Calculated properties

CdSnAsP (I212121); r2SCAN with the gap of HSE06, with independent particles; film k at 193 nm: 2.41; thin-film refractive index (n) at λ = 193 nm: 1.48
Sr4CaO5 (strontium calcium oxide) (R-3m), wavelength: 248, thickness: 2000, diameter: 50, bias: 3, gap: HSE06, bands: semilocal; HSE06, with r2SCAN's spin-orbit correction; calculated photodiode band gap: 4.81 eV
SrNi3Ga2 (Cmmm), spin-orbit: if heavy; r2SCAN meta-GGA; line resistivity at 8 nm linewidth and 300 K (square cross-section, r2SCAN with any spin-orbit coupling correction): 26.0 μΩ-cm
LaZnSn intermetallic (P63/mmc); r2SCAN meta-GGA; E_form: -0.8 eV per atom
YScO3 (P63cm); r2SCAN meta-GGA; density ρ: 4.52 g/cc; decomposition energy (negative if stable): 24 meV atom⁻¹; E_coh: 7.18 eV per atom [experiment: YScO3 (perovskite, Pnma): density = 4.931 g/cm³ (from unit-cell volume)]
Tl2Cd5Se8 (thallium cadmium selenide) (I-4m2); r2SCAN+rVV10; net magnetization: 0.0 Bohr magnetons per atom
CuInTeS (I212121); r2SCAN with independent particles and HSE06's gap; variation of the optical absorption onset with polarisation: 0.04 eV; high-frequency dielectric constant ε_∞ in the independent-particle approximation: 8.84; maximum theoretical power conversion efficiency (PCE) of a solar absorber layer 500 nm thick: 30.3 %; optical absorption coefficient α at 589 nm: 7.44 per μm
PbGa2O4 (lead gallium oxide) (Ama2); r2SCANh; calculated smallest direct gap: 4.74 eV; calculated electronic band gap E_g with SOC included: 4.54 eV; density ρ: 6.47 g/cc; decomposition energy (negative if stable): 2 meV atom⁻¹
Sc4TiN5 (scandium titanium nitride) (I4/mmm); r2SCAN meta-GGA; mean atomic volume: 11 Å³/atom
Pd5Se4 (palladium selenide) (P21/c); r2SCAN meta-GGA; mean atomic volume: 19 Å³/atom
RhIr2Te6 (rhodium iridium telluride) (C2/m); r2SCAN, from the optical spectrum; plasma frequency of the conduction electrons: 2.31 eV
BaAg4Al6 intermetallic (P-6m2); r2SCAN meta-GGA; incompressibility: 78 GPa